Ti2Nb (Fd-3m)
functional: SevenNet-l3i5 (machine-learned potential)
isotropic shear modulus μ (Hill approximation): 15.82 GPa
isotropic Young's modulus in the Voigt–Reuss–Hill (VRH) scheme: 45.04 GPa
c11: 115.5 GPa
c12: 90.35 GPa
c44: 18.42 GPa
νH: 0.424

N2Se3O (Cc)
functional: rVV10
remark: doubtful
mh* (harmonic average over directions): 2.320 m_0

Al6Ti2Y (P6/mmm), at the lattice parameters of YSc2Al6
functional: HSE06 hybrid DFT
average DOS within approximately ±0.2 eV of the Fermi level: 0.401 states/eV per atom

YTeBr (Pmmn), biaxially strained by +2% in the (001) plane, cell otherwise fixed
functional: PET-MAD-S 1.6+D3(BJ) (machine-learned potential)
frequency of the lowest Γ-point optical mode (negative values denote imaginary frequencies): 45.84 cm-1

PtSrF (R-3m)
functional: DFT (PBEsol)
remark: without LO-TO splitting
highest phonon wavenumber at q = 0 (without LO–TO splitting): 278 cm-1

MgCsSbBr6 (P312)
functional: DFT-LDA
isotropic shear modulus μ (Hill approximation): 5.06 GPa
isotropic Young's modulus in the Voigt–Reuss–Hill (VRH) scheme: 13.78 GPa
c11: 27.30 GPa
c12: 15.72 GPa
c13: 13.67 GPa

Hf4CF3 (Pm-3m)
functional: DFT (PBEsol)
crystal density: 12.25 g/cm^3
mean NN distance: 2.367 Å
lattice parameter a: 4.734 Å
average F-site bond length (6 nearest neighbors): 2.367 Å

HfSc2Mg (P4/mmm)
functional: r2SCAN meta-GGA
product of resistivity and electron mean free path in the ab plane: 13.05 10⁻¹⁶ Ω m²
product of resistivity and electron mean free path along the c direction: 69.22 10⁻¹⁶ Ω m²

InGaAlN3 (Cm)
functional: DFT (PBEsol)
polycrystalline transverse sound velocity: 3.923 km/s
ΘD (elastic): 564.5 K

AlGa2BP4 (Amm2), -4.5% [010] uniaxial strain
functional: DFT-LDA
strain energy: 20.19 meV/atom
σ (uniaxial, tension positive): -8.171 GPa

InPd (Pnma)
functional: TM
average DOS within approximately ±0.2 eV of the Fermi level: 0.362 states/eV per atom

WMoRuPt (Pmmm)
functional: r2SCAN+SOC
average volume per atom: 14.9 Å³ per atom

Sc2CdS4 (P-42m)
functional: PET-OMat-S (machine-learned potential)
remark: without LO-TO splitting
highest phonon wavenumber at q = 0 (without LO–TO splitting): 333 cm-1

YLiTe2 (P4/mmm)
functional: DFT (PBEsol)
ΔEf: -1.23 eV atom⁻¹

GaK2H5 (P4/mmm)
functional: vdW-DF3-opt1
ΘD (elastic): 367.5 K

BaLiN (I4mm)
functional: HSE06 hybrid DFT
ΔEf: 0.11 eV atom⁻¹